crystal, symmetry, theory, maximum atom-resolved spin moment [μB]
hexagonal BaCaV2O6, P-6m2, r²SCAN, 0.069